DFT results

Task: estimate the r²SCAN+rVV10 result for the BaCu2O2(001)/InGaAs2(001) [zincblende (100)] interface.
Answer: work of separation (WoS) 1.55 J m⁻², shortest interatomic distance across the interface 2.19 Å and interface dipole Δ -1.59 eV